DFT results

Formula; Symmetry; Case; Functional; Remark; Result
surface reaction AlH(CH₃)₂* → Al(CH₃)₂* + H* over NiAl(110) (Al/Ni termination) at an acac coverage of 2.4 per nm²; -; 1.64 nm² cell, acac: acetylacetonate; RPBE//rev-vdW-DF2; an adsorbed state may be short-lived; intrinsic activation energy of the surface step, from the adsorbed reactant 0.00 eV
GaN(0001)–Al₂SiO₅ interface structure; -; "N atom (bonded to 3 Ga at 1.85 to 1.86 Å; 0.0 Å from the defect's centre; 1.1 Å into the GaN from the interface at the N face (000-1) of GaN) at an N dangling bond (backed by three Ga) (charge -1; 1.1 Å into the GaN from the interface at the N face (000-1) of GaN) in a stack"; HSE06 hybrid DFT; one small model of the interface; ground-state intrinsic atomic orbital charge q_IAO of N -0.92 e
C₂H₂ on the fully Si–H terminated Si(111) surface; -; coverage 0.87 per nm², intact; r2SCAN+rVV10; some Bader basins are ill defined; adsorbate charge state from Bader charge analysis (net charge, electron gain negative) 0.00 e
zinc-blende CdS; F-43m; Re on Cd's site, with chemical potentials relative to the elements of 0 eV for Re and 0 eV for Cd; r2SCAN with HSE06 band edges; "an unsure finite-size correction; not checked against measurements"; "defect formation energy ΔH_D,q (q = +4, E_F = E_V) 1.05 eV; defect formation energy ΔH_D,q (q = +3, E_F = E_V) 0.52 eV"
initially bare ZrO₂(1̄11) (monoclinic phase) + 3.0 HCl/nm² adsorbed; -; removal of one surface atom as H2O(g), 1.33 nm² cell; r2SCAN+rVV10; "not checked against measurements; a rebuilt layer, which a real surface needn't reach; an upper bound"; lowest removal energy found among the sites, with any ligands supplied by the surface 1.34 eV
bare Mo(110); -; gain peak (mostly the symmetric C-H stretch of CH3 bonded to Ga) in the infrared difference spectrum (after less before, reacting groups only, field normal to the surface, 20 cm-1 line width) of the step GaMe3 → GaMe2* + Me*, 1.1 nm² cell; r2SCAN+rVV10; "such values missed their lab check in r2SCAN+rVV10; the product may have lower forms"; harmonic wavenumber 3012 cm-1
CH₃ on rhodium(111) with a Me-amd precoverage of 2.5 per nm²; -; 1.57 nm² cell, Me-amd: N,N'-dimethylacetamidinate; r2SCAN+rVV10//rev-vdW-DF2; "the same calculation in rev-vdW-DF2 missed its lab check on clean surfaces; the slab's lower magnetic state isn't used; the clean surface's cell may differ in width"; ΔΔE_ads vs. clean surface (positive = weaker binding) 0.06 eV
monoclinic hafnium dioxide; P2₁/c, No. 14; C_O–S_O center, charge +1, spin 1/2, on the O site with 3 Hf at a mean 2.08 Å and the O site with 3 Hf at a mean 2.08 Å, about C1 symmetry, nucleus: S with 1 C at 1.72 Å and 4 Hf at 2.42 to 3.06 Å, part of the defect, 1.72 Å from the atom with the most spin; HSE06 hybrid DFT; the isotropic part lacks core polarization; "smallest-magnitude principal value of the ³³S hyperfine tensor -13.3 MHz; ³³S principal hyperfine coupling constant of intermediate magnitude -16.2 MHz; ³³S A-tensor eigenvalue with the largest absolute value 16.2 MHz"
non-crystalline In–Ga–Zn oxide with [In]:[Ga]:[Zn] = 1:3:2; -; "O atom (neighbours Ga at 1.84 Å (which has 3 O), Ga at 1.88 Å (4 O), Zn at 2.02 Å (4 O); 3.26 Å from the defect) at an O vacancy with one H 3.9 Å away (charge 0; as H on metal; the missing O was bonded to 2 Ga and 1 Zn; the metals nearest to the vacant site are Zn at 1.4 Å, Ga at 1.9 Å, Ga at 2.3 Å, Zn at 3.1 Å and Zn at 3.7 Å)"; r2SCAN meta-GGA; "not checked against measurements; a learned potential made the glass; this form is never the stable one in HSE06"; "¹⁷O isotropic hfcc -33.0 MHz; principal value of A(¹⁷O) with the smallest magnitude -22.1 MHz; ¹⁷O hyperfine principal value (intermediate in magnitude) -22.5 MHz; largest-magnitude principal component of the oxygen-17 hyperfine interaction -54.3 MHz"
zinc-blende InP; F-43m; Sb on In's site, in its lowest form at each charge; r2SCAN meta-GGA; -; "relaxation volume ΔV_rel of the +1 charge state, Fermi energy at the valence band edge 8.9 Å3; relaxation volume at charge +1, Fermi level at the bottom of the conduction band 22.6 Å3; rate of change of the formation energy with equibiaxial tensile strain in (001), charge +1, Fermi level at the top of the valence band -34 meV/%; ∂E_form/∂ε for [110] uniaxial loading with free lateral relaxation, tensile strain positive, charge +1, Fermi energy at the VBM -17 meV/%"
cubic OsAl; Pm3̄m, No. 221; Br interstitial migration; r2SCAN+rVV10 + harmonic transition-state theory on rescaled r2SCAN geometries and vibrations; "not checked against measurements; the small cell strains the interstitial, raising its energy; the small cell strains the saddle, raising its energy; most of the impurity would be trapped at vacancies, so a measured diffusivity would be lower"; "log10 of the diffusion coefficient in m²/s at 100 °C -20.4; log10 of the diffusion coefficient in m²/s at 400 °C -14.2; log10 of the diffusion coefficient in m²/s at 800 °C -11.3; diffusion activation energy Q (from the slope of the Arrhenius plot at 400 °C) 1.04 eV; log₁₀[D₀/(m² s⁻¹)] at 400 °C -6.4"
a-In-Zn-O (cation ratio In:Zn = 1:2); -; O atom (bonded to 1 In and 3 Zn at 1.90 to 2.15 Å), defect-free, quenched sample 7; LAK on r2SCAN geometries; "such values missed their lab check; a learned potential made the glass"; ¹⁷O quadrupole coupling C_Q (eQV_zz/h) -1.61 MHz
Zr; P63/mmc; Fe migration by the vacancy mechanism, on Zr's site, paired with a vacancy of Zr; PBEsol on r2SCAN geometries; not checked against measurements; "migration energy in the (001) plane 0.72 eV; upper-bound activation energy for migration in three dimensions 0.72 eV; peak energy of the highest impurity–vacancy exchange step, measured from the most strongly bound impurity–vacancy pair 0.74 eV; vacancy–solute binding energy, positive for attraction 0.06 eV"
Sc-doped polar orthorhombic ZrO₂ (Pca2₁) with Sc on 12.5% of cation sites and charge-compensating vacancies on 3.12% of O sites; -; (001) film at +2% biaxial strain, one quasi-random Zr28Sc4O62 cell, lowest unconstrained path found for polarization reversal in 32 formula units; DFT (PBEsol); "not checked against measurements; the polar phase is strongly distorted; its saddle is one of uniform reversal"; ferroelectric switching barrier 13.3 meV per formula unit
clean AlAs(110); -; "band of the C-C stretch of CH3 bonded to C (mixed with the rock of CH3 bonded to C; the higher in wavenumber of 2 such; 2 modes per cell) at the reacting site after the step AsH2C(CH3)3(g) → AsHC(CH3)3* + H* (at two bonded surface atoms (bare Al and bare As)), 1.4 nm² cell"; DFT (PBEsol); "not checked against measurements; the product may have lower forms"; infrared intensity I_⊥ (per cell, field perpendicular to the surface plane) 0.5 km/mol
aqueous cleavage of the Si-O bond of Si(OH)2F-OH by F⁻ with NH4⁺; -; 3 further explicit waters, etchant at 1 mol/L, its parts already together, associative path; r2SCAN-D4/SMD//B3LYP-D4; this method missed its lab check; "G(reactant complex) − G(separated reactants) at 25 °C -5.3 kJ mol⁻¹; G(TS1) − G(separated reactants) for Si–F formation at 25 °C 19.1 kJ mol⁻¹; Gibbs free energy at 25 °C of adduct intermediate Int1 referenced to the infinitely separated reactants -4.5 kJ mol⁻¹; Gibbs energy ΔG at 25 °C of transition state 3 (silicon–oxygen bond cleavage accompanied by hydrogen transfer) referenced to infinitely separated reactants 41.3 kJ mol⁻¹; ΔG_PC relative to isolated reactants (T = 25 °C) 4.9 kJ mol⁻¹"
isolated Al(ads) on biaxially strained Cu(110) (ε = −3%, compressive); -; -; DFT (PBEsol); "not checked against measurements; the adatom is metastable, as it's lower once it enters or rearranges the surface"; "adatom migration barrier for hopping in the most favorable direction 0.150 eV; hopping diffusion barrier along the second easiest direction 1.241 eV; E_a for exchange with a surface atom 0.150 eV"
CH₃CH(CH₂)CH₃_ads → CH₃C(CH₂)CH₃_ads + H_ads on aluminum-terminated Ni₂Al₃(101̄1); -; -; harmonic transition-state theory on optB88-vdW//rev-vdW-DF2; "the same calculation in rev-vdW-DF2 missed its lab check on barriers; the barrier may be too low, as DFT didn't follow the whole path"; "lg(k_fwd/s⁻¹) at 200 °C 4.8; lg(k_fwd/s⁻¹) at 300 °C 6.2; lg(k_fwd/s⁻¹) at 400 °C 7.3; log10 of the reverse rate coefficient in s⁻¹ per surface site at 300 °C, for unit coverages of the reacting species 3.7"
C₂H₄ on the GaN(0001) surface with 3/4 ML NH₂ and 1/4 ML NH₃ on the top Ga atoms; -; coverage 0.95 per nm², intact; r2SCAN+rVV10; the slab has an unscreened polarization field; "adsorbate charge state from Bader charge analysis (net charge, electron gain negative) 0.01 e; E_vac(after adsorption) − E_vac(before adsorption) -0.07 eV"
bare W(110); -; "surface W atom (bonded to 10 W, and to C of the adsorbate; level with the adsorbate-free surface's top heavy atom) beside intact adsorbed C2H4, coverage 0.88 per nm²"; RPBE ΔSCF on r2SCAN+rVV10 geometries; its lab check passed, but had no case like this; "W 4f7/2 core-level binding energy relative to E_F (calibrated against one experimental peak) 31.28 eV; binding energy offset of the tungsten 4f7/2 photoemission peak from the substrate's own peak -0.11 eV"
five-coordinate site of α-AlF₃(011̄2); -; reaction Al* + 3 F* + 2 N2H4(g) → Al vacancy + AlF3(N2H4)2(g) at a top Al atom (originally bonded to 5 F), 1.92 nm² cell; HSE06-D3(BJ)//r2SCAN+rVV10; not checked against measurements; overall reaction energy per atom removed 2.42 eV
gas-phase ligand-exchange reaction RhCl₃ + Si₂H₆ → RhHCl₂ + SiH₃SiH₂Cl; -; -; transition-state theory with Eckart tunneling on r2SCAN-D4//ωB97X-D3(BJ); "not checked against measurements; in ωB97M-V at 300 °C it's limited by collisions, so only an upper bound; a ground state's spin is unsure; needs a change of spin, so may be far slower; overstated, as the saddle lies below the reactants; a path in another spin may be far faster"; "log₁₀ k_∞ at 100 °C (triplet PES, k_∞ in cm³ molec⁻¹ s⁻¹) -9.5; log₁₀ k_∞ at 200 °C (triplet PES, k_∞ in cm³ molec⁻¹ s⁻¹) -9.4; log₁₀ k_∞ at 300 °C (triplet PES, k_∞ in cm³ molec⁻¹ s⁻¹) -9.4; log₁₀ k_∞ at 400 °C (triplet PES, k_∞ in cm³ molec⁻¹ s⁻¹) -9.4"
O_i near the a-SiO₂/a-InGaZnO₄ interface; -; 1.2 Å into the amorphous InGaZnO4 from interface 1, bonded to 1 In + 1 O at charge +2, bonded to 2 Ga + 1 In at charge -2, Fermi level at the VBM of amorphous InGaZnO4, against O2 molecules; HSE06 hybrid DFT; "one site in one model; not checked against measurements"; "defect formation energy in charge state +1 0.02 eV; defect formation energy in charge state -1 3.66 eV"
diffusion of the pair of substitutional S and a vacancy on Si sites along the (101) twin boundary in C54 TiSi2; -; with a the shortest axis and c the longest; RPBE; not checked against measurements; "migration energy along [010] 2.06 eV; migration energy along [1̄01] 2.02 eV; migration barrier along the easiest direction, referenced to bulk 1.14 eV; migration barrier in the easiest direction minus the bulk's, plus the segregation energy -0.03 eV"
(111) surface of germanium with every outermost atom terminated by a single hydrogen atom; -; etch step (*Ge)GeHF2 + HF(g) → *GeH + GeHF3(g) (HF breaking the last Ge-Ge back bond), 1.25 nm² cell; HSE06-D3(BJ)//r2SCAN+rVV10; its k-points omit Γ, so the gap may be too wide; slab LUMO energy vs. vacuum after reaction, with any gas-phase product removed -3.05 eV
orthorhombic nickel monosilicide; Pnma, No. 62; defect pair of platinum and off-center nitrogen, each replacing one nickel atom,, MnP type structure, 96-site supercell, 3.27 Å apart, on lattice sites 2.69 Å apart, sharing 1 host neighbour, N beside 3 Si and 1 Ni; RPBE on rescaled r2SCAN geometries; "not checked against measurements; may include binding to the vacancy beside N"; pair binding energy (positive when binding is favorable) -0.071 eV
gas-phase reaction of the precursor Ir(hfac)(CO)₂ with the co-reactant SiH₂Cl₂, giving Ir(SiH₂Cl)(hfac)Cl(CO)₂ by oxidative addition; -; hfac: hexafluoroacetylacetonate; ωB97M-V//ωB97X-D3(BJ); this method missed its lab check on activation energies; singlet TS enthalpy relative to isolated reactants (T = 298 K) 84.1 kJ mol⁻¹
F_O in a-InGaZnO₄ (cooling rate 3 K/ps); -; at an O site originally bonded to Ga at 1.88 Å, Zn at 2.02 Å, Zn at 2.10 Å, In at 2.29 Å; DD-PBE0; "a learned potential made the glass; not checked against measurements; one site in one model"; Fermi level, counted upwards from the conduction band minimum, at which the ion takes two electrons and parts into a neutral O vacancy and a distant ion (charge +1) 0.50 eV
a bilayer of H-MoSeTe (Te-Mo-Se from the bottom) on H-MoSeTe (Se-Mo-Te from the bottom) sliding from AbA BcB to AbA CaC stacking; -; sites lettered from the bottom, anions in capitals; optB86b-vdW; not checked against measurements; "in-plane lattice parameter a constrained to the monolayer value 3.405 Å; shift in the vacuum electrostatic potential step, Δ(V_above − V_below) 63.0 mV; magnitude of ΔP_2D/2 on switching (out-of-plane dipole per unit area) 0.279 pC/m; monolayer 2D elastic constant C11 102.0 N/m; monolayer 2D elastic constant C12 21.4 N/m"
zinc-blende ZnS; -; Hᵢ, with the pure elements as reservoirs; r2SCAN with HSE06 band edges; not checked against measurements; "formation energy with the Fermi level at midgap 1.43 eV; equilibrium charge state for a mid-gap Fermi level 1 e"
non-crystalline In–Ga–Zn oxide with [In]:[Ga]:[Zn] = 5:1:3; -; "O atom (bonded to 2 In and 2 Zn; 3.09 Å from the defect) at an O vacancy holding one H (charge +1; as H on metal; the missing O was bonded to 1 In, 1 Ga and 1 Zn; nearest metals Ga at 1.7 Å, Zn at 1.8 Å, In at 2.3 Å, Zn at 3.4 Å and In at 3.5 Å)"; HSE06 on r2SCAN geometries; "such values missed their lab check; a learned potential made the glass"; ¹⁷O quadrupole coupling C_Q (eQV_zz/h) 1.36 MHz
amorphous phase of Y₂Si₂O₇; -; one H2 molecule, at one cell's lowest site, centred 2.57 Å from the nearest atom of the undisturbed glass, closest contact H to O 2.24 Å, at rest; r2SCAN+rVV10; a learned potential made the glass; "highest harmonic eigenfrequency of the guest with the glass immobilised 4230 cm-1; 2nd highest guest harmonic frequency in the frozen-host approximation 650 cm-1; harmonic vibrational frequency of the guest's 3rd highest mode with the glass atoms frozen 510 cm-1; guest harm. vib. freq. (4th highest, glass fixed) 380 cm-1; guest harm. vib. freq. (5th highest, glass fixed) 350 cm-1; guest harm. vib. freq. (6th highest, glass fixed) 290 cm-1"